DFT results

compound  system  method  remark  bond length F-Zr (to the surface) [Å]  height above the adsorbate-free surface's top heavy atom [Å]
hydroxylated monoclinic ZrO2(-111), with 4.5 bridging OH per nm²  F atom (bonded to Zr of the surface) of reacted CF2 (split into CHFO (with OH from the slab, on Zr) and F (on Zr)), coverage 0.75 per nm²  r²SCAN+rVV10  other products may be lower  2.00  0.8